According to transition-state theory on HSE06-D3(BJ)//r2SCAN+rVV10, the reaction Ge-H* + AsH3 → Ge-AsH2* + H2 on Si₀.₅Ge₀.₅(100)-(2×1):H (1 H per dimer atom) (at a gas pressure of 10 Pa, in a 1.22 nm² simulation cell) (remark: r2SCAN+rVV10 missed its lab check on sticking probabilities; one random arrangement of the alloy; with estimated vibrations) has a Arrhenius activation energy of the reaction from the adsorbed state (250 °C) of 1.94 eV, a log10 of the rate constant of the reaction from the adsorbed state in s⁻¹ (250 °C) of -6.5, a log10 of the reverse rate constant in s⁻¹ (250 °C) of -7.3 and a log10 of the reaction probability per collision (250 °C) of -18.5. According to transition-state theory on optB88-vdW//r2SCAN+rVV10, the reaction Ru(EtCp)2 → C14H17Ru* + H* (by C-H scission; Ru(EtCp)2 = bis(ethylcyclopentadienyl)ruthenium) at a full inhibitor layer of butanethiol (bound by BuSH → C4H9S* + ½ H2; 6.1 per nm²), less one molecule per cell, on bare (0001) face of cobalt (at a gas pressure of 10 Pa, in a 1.47 nm² simulation cell) (remark: not checked against measurements; an unconfirmed saddle; with estimated vibrations) has a Arrhenius activation energy of the reaction from the adsorbed state (250 °C) of 1.42 eV, a log10 of the rate constant of the reaction from the adsorbed state in s⁻¹ (250 °C) of -0.6, a log10 of the reverse rate constant in s⁻¹ (250 °C) of 9.6 and a log10 of the reaction probability per collision (250 °C) of -12.7. At the transition-state theory on r2SCAN+rVV10 level, the reaction O-H* + Hf(NEtMe)4 → O-Hf(NEtMe)3* + HNEtMe (Hf(NEtMe)4 = tetrakis(ethylmethylamido)hafnium) at a full inhibitor layer of (dimethylamino)trimethylsilane (bound by SiMe3(NMe2) + H* → SiC3H9* + C2H7N; 2.5 per nm²) on OH-terminated amorphous HfO₂ (6.7 OH nm⁻²) (at a gas pressure of 10 Pa, in a 1.19 nm² simulation cell) (remark: not checked against measurements; a surface atom is drawn up, over an unknown barrier; from a constrained structure, not a true saddle; one patch of a glass that a learned potential made; the top may be a constrained point on the way into the layer; with estimated vibrations) shows a Arrhenius activation energy of the reaction from the adsorbed state (250 °C) of 1.57 eV, a log10 of the prefactor of the reaction from the adsorbed state in s⁻¹ (250 °C) of 9.4, a log10 of the rate constant of the reaction from the adsorbed state in s⁻¹ (250 °C) of -5.8, a log10 of the reverse rate constant in s⁻¹ (250 °C) of 3.5 and a log10 of the reaction probability per collision (250 °C) of -17.9. At the transition-state theory on optB88-vdW//r2SCAN+rVV10 level, the reaction O-H* + Hf(NEtMe)4 → O-Hf(NEtMe)3* + HNEtMe (Hf(NEtMe)4 = tetrakis(ethylmethylamido)hafnium) at a full inhibitor layer of acetic acid (bound by AcOH + OH* → C2H3O2* + H2O; 3.4 per nm²) on OH-terminated amorphous SiO₂ (4.1 OH nm⁻²) (at a gas pressure of 10 Pa, in a 1.45 nm² simulation cell) (remark: not checked against measurements; from a constrained structure, not a true saddle; one patch of a glass that a learned potential made; the slab has a lower form; with estimated vibrations) shows a Arrhenius activation energy of the reaction from the adsorbed state (250 °C) of 0.57 eV, a log10 of the rate constant of the reaction from the adsorbed state in s⁻¹ (250 °C) of 7.6, a log10 of the reverse rate constant in s⁻¹ (250 °C) of 4.8 and a log10 of the reaction probability per collision (250 °C) of -5.8.